Computed values

r2SCAN on HSE06 geometries run on Si, complex formed by a vacancy and a substitutional Ge dopant, charge +1, spin 1/2, about Cs symmetry, nucleus: Ge with 3 Si at 2.40 to 2.44 Å, part of the defect, 3.78 Å from the atom with the most spin (remark: sensitive to the k-mesh) finished: Voronoi atomic spin population ρ = 0.064 electrons